monoclinic Ga2O3, Ga-site Pb (PbGa), charge 0, spin 1/2, on the Ga site with 6 O at a mean 2.00 Å, about Cs symmetry, nucleus: Pb with 6 O at 2.19 to 2.35 Å, part of the defect and with the most spin by PBEsol on HSE06 geometries (remark: this charge is never the stable one; the isotropic part lacks core polarization) -> isotropic ²⁰⁷Pb hyperfine coupling a 32153 MHz, axial ²⁰⁷Pb hyperfine coupling b (A∥ = a + 2b) -5.21 MHz